Within r2SCAN+U+rVV10 shifted to the HSE06 gap, Fe3Sb2O4Br4 (space group Cmce) is found to have a static refractive index n(0) of 2.06, an optical dielectric constant of 4.25, a refractive index at 589 nm of 2.15, an optical birefringence (λ → ∞) of 0.132, a birefringence (λ = 589 nm) of 0.177 and an Abbe coefficient of 15.
Rb6NiSi2O8 (space group P-1) was studied in r2SCAN+U shifted to the HSE06 gap, where its static refractive index n(0) equals 1.61, its optical dielectric constant equals 2.61, its refractive index at 589 nm equals 1.63, its optical birefringence (λ → ∞) equals 0.056, its birefringence (λ = 589 nm) equals 0.064 and its Abbe coefficient equals 47.
Within r2SCAN shifted to the HSE06 gap, Ca4GeN4 (space group P-1) is found to have a static refractive index n(0) of 2.29, an optical dielectric constant of 5.26, a refractive index at 589 nm of 2.43, an optical birefringence (λ → ∞) of 0.060, a birefringence (λ = 589 nm) of 0.075 and a lowest photon energy with direct absorption coefficient α_dir ≥ 1 μm⁻¹ of 2.79 eV.
Within r2SCAN+U+rVV10 shifted to the HSE06 gap, K2MnI2Cl2 (space group C2/m) is found to have a static refractive index n(0) of 1.81, an optical dielectric constant of 3.28, a refractive index at 589 nm of 1.85, an optical birefringence (λ → ∞) of 0.060, a birefringence (λ = 589 nm) of 0.072 and an Abbe coefficient of 27.
Th(TeO3)2 (thorium tellurite) (space group P2_1/c) was studied in r2SCAN shifted to the HSE06 gap, where its static refractive index n(0) equals 2.01, its optical dielectric constant equals 4.04, its refractive index at 589 nm equals 2.06, its optical birefringence (λ → ∞) equals 0.078, its birefringence (λ = 589 nm) equals 0.087 and its Abbe coefficient equals 31.
Within r2SCAN shifted to the HSE06 gap, Cs3AcNp2O9 (space group P-3m1) is found to have a static refractive index n(0) of 2.11, an optical dielectric constant of 4.44, a refractive index at 589 nm of 2.18, an optical birefringence (λ → ∞) of 0.001, a birefringence (λ = 589 nm) of 0.002 and an Abbe coefficient of 19.
Na2UF6 (sodium uranium fluoride) (space group P-3) was studied in r2SCAN+U shifted to the HSE06 gap, where its static refractive index n(0) equals 1.53, its optical dielectric constant equals 2.34, its refractive index at 589 nm equals 1.54, its optical birefringence (λ → ∞) equals 0.019, its birefringence (λ = 589 nm) equals 0.021 and its Abbe coefficient equals 68.
Within r2SCAN+rVV10 shifted to the HSE06 gap, Bi2CrSe4Cl (space group C2/m) is found to have a static refractive index n(0) of 3.31, an optical dielectric constant of 11.0, a refractive index at 589 nm of 4.26, an optical birefringence (λ → ∞) of 0.288, a birefringence (λ = 589 nm) of 0.995 and a lowest photon energy with direct absorption coefficient α_dir ≥ 1 μm⁻¹ of 1.91 eV.
Within r2SCAN shifted to the HSE06 gap, KTaS5 (potassium tantalum sulfide) (space group P2_1/c) is found to have a static refractive index n(0) of 2.48, an optical dielectric constant of 6.13, a refractive index at 589 nm of 2.73, an optical birefringence (λ → ∞) of 0.233, a birefringence (λ = 589 nm) of 0.404 and a lowest photon energy with direct absorption coefficient α_dir ≥ 1 μm⁻¹ of 2.50 eV.
Within r2SCAN+rVV10 shifted to the HSE06 gap, Tl4NpS4 (thallium neptunium sulfide) (space group C2/m) is found to have a static refractive index n(0) of 2.80, an optical dielectric constant of 7.82, a refractive index at 589 nm of 3.19, an optical birefringence (λ → ∞) of 0.050, a birefringence (λ = 589 nm) of 0.066 and a lowest photon energy with direct absorption coefficient α_dir ≥ 1 μm⁻¹ of 2.12 eV.
Within r2SCAN shifted to the HSE06 gap, BaAg2Ta2O7 (space group I4/mmm) is found to have a static refractive index n(0) of 2.16, an optical dielectric constant of 4.67, a refractive index at 589 nm of 2.24, an optical birefringence (λ → ∞) of 0.080, a birefringence (λ = 589 nm) of 0.107 and an Abbe coefficient of 18.
K2Ge3Te5 (space group C2/m) was studied in r2SCAN+rVV10 shifted to the HSE06 gap, where its static refractive index n(0) equals 4.03, its optical dielectric constant equals 16.2, its refractive index at 589 nm equals 2.90, its optical birefringence (λ → ∞) equals 2.269, its birefringence (λ = 589 nm) equals 1.173 and its lowest photon energy with direct absorption coefficient α_dir ≥ 1 μm⁻¹ equals 0.40 eV.